Calculated properties

Ni interstitial in a-GeS2, in the 0 charge state, mean over the most stable site of each cell | r2SCAN (remark: a learned potential made the glass; the guest binds to a flaw of the glass in some cells) | Bader charge on the Ni atom: 0.59 e | total spin magnetic moment: 1 μB
(NH2 + H)/Si(100)-(2×1) (one pair per dimer, all NH2 on one side of the row), C atom (in C4F6; bonded to F and 2 C, and to Si of the surface; one of 2 alike) of reacted hexafluorobutadiene (turned into C4H4F6N2 (with H4N2 from the slab, on Si)), areal coverage of 0.85 per square nanometer | r2SCAN ΔSCF on r2SCAN+rVV10 geometries (remark: its lab check passed, but had no case like this; other products may be lower) | BE(C 1s) relative to E_vac of the surface prior to adsorption (single-line experimental calibration): 291.01 eV